Simulation summary

crystal, case, theory, remark, vacuum-level shift upon adsorption (vs. the adsorbate-free surface) [eV]
"Ge(100)(2×1) with 0.5 ML OH and 0.5 ML H paired on each dimer, with OH confined to one side of the row", "adsorbed product of the step O-H* + SiCl4 → O-SiCl3* + HCl, adsorption density 0.78 nm⁻²", r2SCAN on r2SCAN+rVV10 geometries, the product may have lower forms, 0.32
(101)-oriented α-cristobalite SiO2 with a single-silanol surface concentration of 4.9 × 10¹⁴ cm⁻², "adsorbed product of the step O-VOCl2* + NH3 → O-VOCl(NH2)* + HCl (earlier: VOCl3 binds at O-H and loses Cl as HCl), adsorption density 0.61 nm⁻²", r2SCAN on r2SCAN+rVV10 geometries, the product may have lower forms, 0.13
amorphous HfO2 bearing 6.7 OH groups per square nanometer, "adsorbed product of the step O-H* + ZrCl4 → O-ZrCl3* + HCl, adsorption density 0.84 nm⁻²", r2SCAN on r2SCAN+rVV10 geometries, "one small patch, and a learned potential made the glass; the product may have lower forms", 1.29
bare α-Al2O3(0001), "adsorbed product of the step NH3 → NH2* + H* (NH3 dissociates at a bond to H), coverage 0.73 per nm²", r2SCAN on r2SCAN+rVV10 geometries, the product may have lower forms, 0.16
amorphous Ta2O5 with 4.7 OH per nm², "intact adsorbed SiMe3(NMe2), coverage 0.79 per nm²", r2SCAN on r2SCAN+rVV10 geometries, "one small patch, and a learned potential made the glass; the surface is metastable, as it has a lower form; at best metastable, as a reacted form is lower", -0.26
amorphous Si3N4 surface bearing 4.3 F nm⁻² and 4.3 NH nm⁻², "intact adsorbed WF6, adsorption density 0.86 nm⁻²", r2SCAN on r2SCAN+rVV10 geometries, "one small patch, and a learned potential made the glass; the surface is metastable, as it has a lower form; at best metastable, as a reacted form is lower", 1.10
"ZnO(10-10) (wurtzite), fluorinated, 11.9 F per square nanometre", "reacted HBr (split into Br (on Zn) and H (on O)), adsorption density 0.75 nm⁻²", r2SCAN on r2SCAN+rVV10 geometries, "the surface is metastable, as it has a lower form; other products may be lower", -0.09
"OH/H2O-terminated GaN(0001) (3:1, one adsorbate on each top Ga atom)", "reacted SiMe3(NMe2) (turned into C5H16NSi (with H from the slab, with no bond to the surface)), adsorption density 0.95 nm⁻²", r2SCAN on r2SCAN+rVV10 geometries, "the slab has an unscreened polarization field; the surface is metastable, as it has a lower form; other products may be lower", -1.55